Computed values

At the DFT (r2SCAN) level, Hg3IrTm4 (space group Cmmm) shows a formation energy of -0.72 eV/atom.

According to DFT (r2SCAN), AsBaPt (space group P6_3/mmc) has a formation energy of -1.13 eV/atom.

At the r2SCAN+rVV10 level, Sn2(BF4)Cl3 (space group P31m) shows a formation energy of -2.13 eV/atom.

According to DFT (r2SCAN), CuRb3Se4Ti (space group P2/c) has a formation energy of -1.27 eV/atom.

At the DFT (r2SCAN) level, La3MgSb2 (space group P-4m2) shows a formation energy of -0.96 eV/atom.

At the DFT (r2SCAN) level, AsGaNa (space group P4/nmm) shows a formation energy of -0.34 eV/atom.

According to DFT-PBEsol, Nb2Ni3Ge (space group P63/mmc) has a formation energy of -0.39 eV/atom.

At the r2SCAN+rVV10 level, Ca3KN (space group P6_3/mmc) shows a formation energy of -0.39 eV/atom.